crystal, space group, method, result
Dy6FeTe2, P-62m, r2SCAN+rVV10, resistivity–mean free path product along the worst axis 68.7 ×10⁻¹⁶ Ω m²; degree of spin polarization of the current -30 %
monoclinic Cr2La2C3, "C2/m, #12", r2SCAN meta-GGA, resistivity–mean free path product along the worst axis 64.0 ×10⁻¹⁶ Ω m²
tetragonal RhMoTi2, "P4/mmm, #123", r2SCAN meta-GGA, resistivity–mean free path product along the worst axis 12.6 ×10⁻¹⁶ Ω m²
rhombohedral RhFeTl2O6, "R3, #146", r2SCAN+U, resistivity–mean free path product along the worst axis 964 ×10⁻¹⁶ Ω m²
orthorhombic Pt2Ni3Ti3, "Pmmm, #47", r2SCAN meta-GGA, resistivity–mean free path product along the worst axis 19.3 ×10⁻¹⁶ Ω m²; degree of spin polarization of the current 1 %
orthorhombic Cu3Ni, "Pmmn, #59", r2SCAN meta-GGA, resistivity–mean free path product along the worst axis 10.3 ×10⁻¹⁶ Ω m²
monoclinic ScMn3Mg2S8, "C2/m, #12", r2SCAN meta-GGA, resistivity–mean free path product along the worst axis 156 ×10⁻¹⁶ Ω m²; degree of spin polarization of the current 16 %
tetragonal AuAg3Sr, "I4mm, #107", r2SCAN meta-GGA, resistivity–mean free path product along the worst axis 18.1 ×10⁻¹⁶ Ω m²
orthorhombic CuPd14Te, "Amm2, #38", r2SCAN meta-GGA, resistivity–mean free path product along the worst axis 19.0 ×10⁻¹⁶ Ω m²; degree of spin polarization of the current -10 %
monoclinic PtPd3Hf4, "Pm, #6", r2SCAN meta-GGA, resistivity–mean free path product along the worst axis 19.3 ×10⁻¹⁶ Ω m²
tetragonal Al2Co3Mo, "P4/mmm, #123", r2SCAN meta-GGA, resistivity–mean free path product along the worst axis 23.0 ×10⁻¹⁶ Ω m²
orthorhombic SnPtTb, "Pnma, #62", r2SCAN meta-GGA, resistivity–mean free path product along the worst axis 27.8 ×10⁻¹⁶ Ω m²
orthorhombic Rh4CrMo, "Amm2, #38", r2SCAN meta-GGA, resistivity–mean free path product along the worst axis 23.9 ×10⁻¹⁶ Ω m²
Sr2Ag4GaAl3, P-4m2, r2SCAN meta-GGA, resistivity–mean free path product along the worst axis 23.5 ×10⁻¹⁶ Ω m²
monoclinic Sn4Au2Ag, "C2/m, #12", r2SCAN meta-GGA, resistivity–mean free path product along the worst axis 20.6 ×10⁻¹⁶ Ω m²
tetragonal GaAu5Mg, "P4/mmm, #123", r2SCAN meta-GGA, resistivity–mean free path product along the worst axis 11.2 ×10⁻¹⁶ Ω m²
PrCo2As2, I4/mmm, r2SCAN meta-GGA, resistivity–mean free path product along the worst axis 18.1 ×10⁻¹⁶ Ω m²; degree of spin polarization of the current 36 %
orthorhombic Ni2SrP4, "Fddd, #70", r2SCAN meta-GGA, resistivity–mean free path product along the worst axis 33.0 ×10⁻¹⁶ Ω m²
tetragonal InCu2F8, "I422, #97", r2SCAN meta-GGA, resistivity–mean free path product along the worst axis 67.5 ×10⁻¹⁶ Ω m²; degree of spin polarization of the current 100 %
hexagonal Cu2Ni12Si7, "P-6, #174", r2SCAN meta-GGA, resistivity–mean free path product along the worst axis 17.5 ×10⁻¹⁶ Ω m²
hexagonal MnZr3Hf3Sb2, "P-62m, #189", r2SCAN meta-GGA, resistivity–mean free path product along the worst axis 156 ×10⁻¹⁶ Ω m²
monoclinic Ga4Zn7Sc3, "C2/m, #12", r2SCAN meta-GGA, resistivity–mean free path product along the worst axis 32.2 ×10⁻¹⁶ Ω m²
orthorhombic Zn9Pd2Sc3, "Immm, #71", r2SCAN meta-GGA, resistivity–mean free path product along the worst axis 21.1 ×10⁻¹⁶ Ω m²
orthorhombic V2Nb2TiB6, "Cmmm, #65", r2SCAN meta-GGA, resistivity–mean free path product along the worst axis 22.4 ×10⁻¹⁶ Ω m²
orthorhombic SnPtRuMg, "Pmmm, #47", r2SCAN meta-GGA, resistivity–mean free path product along the worst axis 21.4 ×10⁻¹⁶ Ω m²; degree of spin polarization of the current -7 %
Pd4Ag3Ga, I4/mmm, r2SCAN meta-GGA, resistivity–mean free path product along the worst axis 17.8 ×10⁻¹⁶ Ω m²
Mg2Ag12Ga7, P-3, r2SCAN meta-GGA, resistivity–mean free path product along the worst axis 15.1 ×10⁻¹⁶ Ω m²
orthorhombic Cu3PdLa4, "Pmm2, #25", r2SCAN meta-GGA, resistivity–mean free path product along the worst axis 27.8 ×10⁻¹⁶ Ω m²; degree of spin polarization of the current -13 %
orthorhombic CuRh4Zr3, "Pmmm, #47", r2SCAN meta-GGA, resistivity–mean free path product along the worst axis 23.5 ×10⁻¹⁶ Ω m²
monoclinic Pd3MnV, "C2/c, #15", r2SCAN meta-GGA, resistivity–mean free path product along the worst axis 27.9 ×10⁻¹⁶ Ω m²
HfZrIn, I4mm, r2SCAN meta-GGA, resistivity–mean free path product along the worst axis 119 ×10⁻¹⁶ Ω m²
monoclinic Ru6V5Ge, "P2/m, #10", r2SCAN meta-GGA, resistivity–mean free path product along the worst axis 45.8 ×10⁻¹⁶ Ω m²